Calculated properties

r²SCAN+rVV10 run on PbSnI6 (space group R3) finished: calculated band gap = 0.8 eV
DFT-HSE06 run on rutile SnO2 (space group P42/mnm) finished: calculated band gap = 2.4 eV; vs experimental value: band gap = 3.5 eV (rutile)
DFT-PBEsol run on monoclinic ZrSiO4 (space group P2) finished: calculated band gap = 4.9 eV; vs experimental value: ZrSiO4 (body-centred tetragonal, I41/amd): band gap = 6.5 eV (approximate experimental value)
DFT (LDA) run on orthorhombic SnMgGe4O6 (space group Pmm2) finished: calculated band gap = 0.4 eV
PBE0 run on InGaMgO4 (space group R3m), (11-20) surface, 5.0 Å film finished: calculated band gap = 3.9 eV
DFT-r2SCAN run on monoclinic GaInSe2 (space group Cm) finished: calculated band gap = 0.8 eV
vdW-DF-C09 run on monoclinic GeSi2N4 (space group Pm) finished: calculated band gap = 3.5 eV
PBE0 run on Ga2AlInO6 (space group Cm) finished: calculated band gap = 4.6 eV